Simulation summary

Formula & Space group & Case & Functional & Remark & Result \\
\hline
Cs₂RhF₄Cl₂ & I4/mmm & (100) surface, 6.9 Å thick layer & DFT-HSE06 & - & net magnetic moment 0.1 μB per atom \\
Ga₂STe₂ & Imm2 & neutral antisite Ga on the Te sublattice (GaTe), periodic cell with 35 atoms & DFT-HSE06 & - & calculated widest gap near the Fermi level 1.515 eV; calculated gap between filled and empty levels 0.000 eV \\
LaRuGe₃ & I4mm & - & DFT-r2SCAN & - & lattice constant a 4.434 Å; lattice constant c 10.15 Å \\
Sc₄Rh₇Ge₆ & Im3̄m & Nb at the Sc position (NbSc), site fraction 1/8 & DFT-r2SCAN & - & substitution energy 1.9 eV \\
ZrSnS₃Se & Pmn2₁ & freestanding sheet, thickness of 3 layers & HISS+SOC & - & calculated band gap 1.0 eV \\
PtNi₈ & I4/mmm & (100) surface, 7.5 Å thick layer & MEAM (force field) & - & surface energy 1.9 J/m² \\
Zr2ScIr6Co3 & C2/m & - & PET-OMat-S (machine-learned potential) & doubtful: the cell and its end members may not have kept one structure & energy of mixing from ZrIr2Co and ScIr2Co in the P4/mmm structure 2.018 meV/atom \\
ScGa₂AlO₆ & C2/c & (001) surface, 10.3 Å thick layer & BEEF-vdW & - & calculated band gap 2.6 eV \\
Sr₆AlSb₂ & P6̄2m & - & PET-OMat-S (machine-learned potential) & - & formation energy -0.6 eV per atom \\
Zr3CoNi2Al3 & - & (10-10) film, about 12 Å thick (on the ordered crystal's own axes), with Pd for the outermost Ni & DFT-PBEsol & - & work function 3.8 eV \\
Ga₃N₂P & P3m1 & (112̄0) surface, 5.1 Å thick layer & r2SCAN+D3(BJ)-ATM & - & ionization potential 5.4 eV \\
Pt5Se8Te2 & P-1 & Cl substituting for Se (site 1 of 4), 1 in 16 & r2SCAN+D3(BJ) & - & lattice constant a 3.797 Å; lattice constant b 8.420 Å; lattice constant c 11.17 Å; mean distance from the doped site to its 3 nearest neighbours 2.619 Å; change in volume per atom 0.574 % \\
InGa₂Al₃Sb₆ & Cm & Si at the Ga position (SiGa) (site 2 of 2), site fraction 1/6 & DFT-PBEsol & doubtful & substitution energy 1.0 eV \\
Rb₂UO₄ & I4/mmm & - & DFT-HSE06 & - & calculated smallest direct gap 4.033 eV \\
CaZnO₂ & Pnma & - & TASK & - & calculated band gap 3.5 eV \\
SrGeSe₃ & C2/m & neutral Sr vacancy (VSr), 30-atom simulation cell, with respect to the elemental phases & DFT-PBEsol & - & formation energy 5.4 eV \\
Pt5Zn3 & Cmmm & neutral Zn vacancy (next to 10 Pt and 2 Zn), 32-atom cell, Pt-rich & DFT-PBEsol & - & formation energy 1.2 eV \\
FrSnAs & P63mc & (10-10) surface, 11.0 Å film & HISS+SOC & doubtful: it includes the strain energy of another functional's geometry & surface energy 0.5 J/m² \\
CaY₂O₂ & I4/mmm & (100) surface, 7.8 Å thick layer & DFT-HSE06 & - & work function 2.7 eV \\
Ta₂Ir₂Au & P4/mbm & Ti at the Ta position (TiTa), x_Ti = 25% & r2SCAN+SOC & - & density of states within about 0.4 eV of the Fermi level 0.537 states/eV per atom \\
half-Heusler LuPtSb & F4̄3m & Pb at the Sb position (PbSb), site fraction 1/8 & DFT-r2SCAN & - & substitution energy 1.0 eV \\
Y₆FeSn₂ & P6̄2m & - & PET-OMat-S (machine-learned potential) & without LO-TO splitting & highest zone-center phonon frequency 165 cm⁻¹ \\
V₂Mo₃Cr₄ & P3̄m1 & - & SCAN+rVV10 & doubtful: it includes the strain energy of another functional's geometry & formation energy 0.1 eV per atom \\
Tl₆SBr₄ & P4/mnc & Cd at the Tl position (CdTl) (site 1 of 2), site fraction 1/24 & r2SCAN+rVV10 & - & net spin moment of the cell 1 μB; largest spin moment on one atom 0.225 μB \\